First-principles data

RPBE-D3//r²SCAN+rVV10 predicts that HBr(ads) on bare β-phase Ga2O3(010) (coverage 0.73 per nm², reacted: split into Br (on Ga) and H (on O), 1 Br-H bond opened) (remark: not checked against measurements; the surface is metastable, as it has a lower form; other products may be lower) has an adsorption energy with surface reaction, referenced to the gas-phase molecule (exothermic negative) of -2.45 eV.

r²SCAN+rVV10 predicts that a 2-atom Zn cluster on W(110) (lowest form found, unreacted with the surface) (remark: this method missed its lab check) has an E_b = [n E_adatom/slab − E_cluster/slab − (n − 1) E_slab]/n of 0.09 eV, an E_detach (one atom to an isolated adatom) of 0.18 eV, an E/atom above the bulk metal of -0.37 eV and a binding energy per atom relative to free atoms (positive = bound) of 2.05 eV.

HSE06-D3(BJ)//r²SCAN+rVV10 gives the reaction [C4H9O3P]H* + MoO2Cl2 → [C4H9O3P]MoO2Cl* + HCl at a full inhibitor layer of butylphosphonic acid (bound by BuPO3H2 + H* → PC4H10O3* + H2; 5.1 per nm²) on H/Si(100)-(2×1) at one H per dimer atom (surface cell area 1.18 nm²) (remark: not checked against measurements; a chelated product may be lower) an overall reaction energy, separated reactants to separated products of 1.60 eV.

r2SCAN predicts that an In atom (bonded to 6 O; to 5 O without the defect; 3.95 Å from the defect) at an O vacancy holding one H (charge -1; as H on metal; the missing O was bonded to 1 In and 2 Zn; nearest metals Zn at 1.8 Å, In at 2.1 Å, Zn at 2.8 Å, Zn at 2.8 Å and Zn at 3.0 Å) in amorphous In-Ga-Zn oxide (In:Ga:Zn = 1:3:6) (remark: not checked against measurements; a learned potential made the glass; it may ionize in a larger cell; metals trap two of the electrons, and in HSE06 such forms are almost never as stable as charge +1; without the cell's charged background, about 0.2 eV higher per unit of positive charge; with the core hole its sign may differ) has a ΔE_B(In 1s, initial state) with respect to the pristine-film In average of -0.15 eV and an In 1s BE shift (initial state only, same atom, defective minus pristine) of 0.15 eV.

PBEsol on r²SCAN+rVV10 geometries predicts that a free-standing (001) slab of tetragonal (P42/nmc) ZrO2 with 6 cation layers (indices for (a, b, c) = (3.6, 3.6, 5.2) Å, 2 HCl(ads) per 26 Å² on each side) (remark: not checked against measurements; sensitive to the arrangement of H) has an abs(E_vac(top face) − E_vac(bottom face)) of 0.00 eV.

r²SCAN+rVV10 predicts that an O atom (bonded to 3 Ru of the surface) of reacted O3 (split into O (on Ru) and O2 (on Ru)) on Ru(0001), with a quarter layer of O in hcp hollows (2×2) (coverage 0.99 per nm²) (remark: other products may be lower) has a shortest adsorbate–surface O–Ru distance of 1.95 Å, a max. O-Ru bond length (adsorbate-substrate) of 2.01 Å and a vertical position with respect to the top non-H surface atom prior to adsorption of 0.1 Å.

r²SCAN-D4//ωB97X-D3(BJ) predicts that the Ir(OH)⁺ + OH + 2e⁻ channel in electron ionization of gas-phase Ir(OH)2 (remark: not checked against measurements; a ground state's spin is unsure) has a thermochemical threshold at 0 K of 12.85 eV.

PBEsol predicts that the band of the Al-N stretch of N bonded to Al and two C (mixed with the motion of the slab's own bonds; one mode per cell) at the reacting site after the step SiMe3(NMe2) → SiMe3* + NMe2* on bare α-Al2O3(0001) (1.4 nm² cell) (remark: not checked against measurements; the product may have lower forms) has a per-cell infrared absorption intensity for light polarized normal to the surface of 9.3 km/mol.

r2SCAN predicts that Cl(i) migration in Mo [Im-3m] (at the top of the highest barrier on the 3D diffusion pathway, 5 Mo neighboring Cl) has a ħω of Cl (softer of two modes perpendicular to the path, fixed host) of 54 meV and a vibrational quantum of Cl for the higher of two modes orthogonal to the reaction coordinate (rigid host) of 66 meV.

r2SCAN predicts that an In atom (neighbours O at 2.08, 2.12, 2.21, 2.24, 2.28 and 2.31 Å; nearest metal In at 3.17 Å; 5.89 Å from the defect) at an O vacancy holding one H (charge 0; as H on metal; the missing O was bonded to 1 In, 1 Ga and 2 Zn; nearest metals Ga at 1.8 Å, Zn at 2.1 Å, In at 2.4 Å, Zn at 2.6 Å and Ga at 2.6 Å) in a-InGaZnO4 (cooling rate 270 K/ps) (remark: not checked against measurements; a learned potential made the glass; this method's Ga and In couplings were 30 to 70% too small in two measured radicals; the isotropic part lacks core polarization; this form is never the stable one in HSE06) has an isotropic part of the ¹¹⁵In hyperfine tensor of 55.6 MHz, a principal value of A(¹¹⁵In) with the smallest magnitude of 53.9 MHz, a ¹¹⁵In hyperfine coupling tensor principal component (intermediate in magnitude) of 54.3 MHz and a strongest principal hyperfine coupling to the indium-115 nucleus of 58.5 MHz.

DD-PBE0 on HSE06 geometries predicts that the O–vacancy complex (O(N)–V(Al)) in AlN (charge -1, spin 1/2, about C1 symmetry, nucleus: N with 4 Al at 1.89 to 1.90 Å, 2.9 Å from the atom with the most spin) has an a_iso(¹⁴N) of 3.58 MHz, a nitrogen-14 anisotropic hyperfine parameter (A∥ − a)/2 of 2.39 MHz, a ¹⁴N nuclear quadrupole coupling constant of -0.06 MHz and a site spin magnetisation (Voronoi-cell integration) of 0.040 electrons.

r2SCAN gives a Si dangling bond (backed by three O) with added H near the interface of SiO2 on Si(001) (model 2) (2.6 Å into the a-SiO2 from interface 1) (remark: one site in one model; a lower structure may be missing; the same calculation in HSE06 missed its lab check) a ΔE_rxn for passivation (ref. molecular H2, E_F at Si midgap, neg. = exothermic) of -1.92 eV.